Calculated properties

NaAgIn2Te4 (I-42m) was studied in r2SCAN, where its mean atomic volume equals 36 Å³ per atom.

Within r2SCAN, HfZr4C4N (I4/mmm) is found to have a formation energy per atom of -1.3 eV atom⁻¹.

Zr substituting for Bi in Ba2BiNbO6 (C2/c) (1 in 4) was studied in AM05 (remark: doubtful: it includes the strain energy of another functional's geometry), where its ΔE_sub equals -5.2 eV.

Within HSE06, potassium incorporated on the cesium sublattice (K_{Cs}) in cesium strontium trifluoride (R-3c) (1 in 6) is found to have a calculated largest energy gap near the Fermi level of 8.309 eV and a calculated energy separation between the highest filled and lowest empty states of 8.309 eV.

Within HSE06, ruthenium incorporated on the iron sublattice (Ru_{Fe}) in iron disilicide (P4/mmm) (1 in 8) is found to have a ΔE_sub of -1.2 eV.

Within PBEsol, tin incorporated on the silicon sublattice (Sn_{Si}) (site 2 of 4) in RuSi4P4 (P1) (1 in 16) (remark: doubtful: the cell isn't fully relaxed) is found to have a ΔE_sub of 0.9 eV.

Within vdW-DF-cx, Cr3Si-type Ta3Pt (remark: doubtful: the average over energy may be far from the value at the Fermi level itself, and can even change the other way) is found to have an electronic DOS in a window of about ±0.4 eV centered on the Fermi energy of 0.984 states/eV per atom.

Nickel incorporated on the iron sublattice (Ni_{Fe}) in FeZn6 (Fm-3m) (1 in 4) was studied in PBEsol, where its ΔE_sub equals 0.1 eV.